Calculated properties

When Nb on Al's site in PtAl2 [Fm-3m] is calculated with r2SCAN meta-GGA, the Bader charge of Nb is 1.37 e, the magnetic moment of Nb is 0 μB, the relaxation volume is 5.4 Å³, the shortest Nb-Pt distance is 2.58 Å and the shortest Nb-Al distance is 3.00 Å.

When a Zn atom (bonded to 4 O; 2.31 Å from the defect) at interstitial H (charge +1; as a hydroxyl; nearest metals Zn at 2.3 Å, Zn at 2.5 Å, Ga at 2.6 Å, Zn at 2.8 Å and Ga at 2.9 Å) in amorphous Ga-Zn oxide (Ga:Zn = 1:2) is calculated with r2SCAN meta-GGA (remark: not checked against measurements; a learned potential made the glass; includes a lasting rearrangement of the glass; without the cell's charged background, about 0.2 eV higher per unit of positive charge; with the core hole its sign may differ), the initial-state Zn 1s binding-energy shift (relative to its element's mean in the defect-free film) is 0.11 eV and the initial-state Zn 1s binding-energy shift (relative to the same atom without the defect) is 0.06 eV.